Simulation summary

[PBEsol] pre-perovskite PbTiO3 (I4/m): me* = 1.02 m_e
[AM05] Li2CaGeSe4 (I-42m, #121): me* = 0.37 m_e
[HSE06] Sr2Pb2Mg2P2BiSb (Cm, #8): me* = 0.39 m_e
[r2SCAN+D4] C7H7NO2S4 (P21/c, #14): me* = 3.51 m_e